Computed values

Compound	Symmetry	System	Method	Remark	Result
hexagonal CdS	-	Ti_Cd center	r²SCAN+rVV10 with HSE06 band edges	less sure for a partly filled d or f shell; this method missed its lab check	ε(+/2+) − E_v 1.12 eV; E_c − ε(+/2+) 1.11 eV; ε(0/+) − E_v 1.99 eV; E_c − ε(0/+) 0.24 eV
isolated Xe⁰–Cs⁰ atom pair	-	lowest state found, referenced to the free atoms	scalar-relativistic PBE0	not checked against measurements	pair potential V(r) at r = 0.35 Å 10495.7 eV; pair potential V(r) at r = 0.4 Å 7298.7 eV; pair potential V(r) at r = 0.45 Å 5231.1 eV; pair potential V(r) at r = 0.5 Å 3830.2 eV; pair potential V(r) at r = 0.6 Å 2114.4 eV; pair potential V(r) at r = 0.7 Å 1288.3 eV
the bcc Mo(110) / 12.5 Cl atoms per nm² / bcc Mo(110) junction	-	listed from the bottom up, close-packed rows parallel	DFT (PBEsol)	the same calculation in r2SCAN missed its lab check; an idealized interface; a small or negative work is unsure	W_sep at the weakest cut 0.01 J m⁻²
a regular O atom near the interface of amorphous SiO2 on amorphous InGaZnO4 (model 2)	-	3.2 Å into the amorphous InGaZnO4 from interface 1, total charge +1, reaction: O-H → H on another O, sought towards the channel's middle	r²SCAN + transition-state theory with a kT/h prefactor	one path at one site in one model; not checked against measurements	lg(k_f/s⁻¹), ZPE-corrected, at 125 °C 10.2; lg(k_f/s⁻¹), ZPE-corrected, at 400 °C 11.5; common logarithm of the zero-point-corrected back-reaction rate in s⁻¹ at 125 °C 1.5; common logarithm of the zero-point-corrected back-reaction rate in s⁻¹ at 400 °C 6.4
diamond cubic Si	Fd-3m	interstitial Mn, net spin 4 μB at charge +1 and 3 μB at charge 0	DD-r²SCAN	such barriers missed their lab check, and real ones can be far lower	Marcus barrier for electron capture in charge state +1 0.20 eV; Marcus activation energy for hole capture by the defect in charge state 0 1.72 eV
amorphous Si3N4 with 4.3 NH2 and 4.3 NH per nm²	-	reaction N-H* + HfCl4 → N-HfCl3* + HCl at a full inhibitor layer of acetylacetone (enol) (bound by Hacac + NH2* → C5H7O2* + NH3; 3.4 per nm²), less one molecule per cell,, 1.16 nm² cell, gas at 10 Pa	transition-state theory on rev-vdW-DF2//r²SCAN+rVV10	not checked against measurements; from a constrained structure, not a true saddle; its edge-sharing tetrahedra may be unusually reactive; one patch of a glass that a learned potential made; the separated products may be too high; the slab has a lower form; with estimated vibrations	log10 of the site-normalized net reaction rate in s⁻¹ at 150 °C, with competing channels neglected -8.2; log10 of the site-normalized net reaction rate in s⁻¹ at 250 °C, with competing channels neglected -5.2; log10 of the site-normalized net reaction rate in s⁻¹ at 350 °C, with competing channels neglected -4.1
the aqueous cleavage of the Si-C bond of Si(OH)3-CH2Cl (a cluster model of a low-k film, as made or after a plasma) by acid hydrolysis with H3O⁺	-	3 further explicit waters, etchant at 1 mol/L, an alternative to the lowest path found, associative path	ωB97M-V/SMD//B3LYP-D4	this method missed its lab check; probably too high, as the hydronium must stay beside the bond	ΔG‡ at 25 °C (maximum rise in G from the reactants or any prior minimum) 202.9 kJ/mol
N_O in amorphous In-Ga oxide (In:Ga = 1:1)	-	O site with Ga–O = 1.81 Å and In–O = 2.05, 2.21 Å before defect formation, E_F = E_CBM, chemical potentials from ½N2 and ½O2	HSE06 (relaxed in HSE06)	a learned potential made the glass; not checked against measurements, and a related check on crystals missed; one site in one model	E_form, charge state +1 5.58 eV; E_form, charge state 0 4.84 eV; E_form, charge state -1 3.91 eV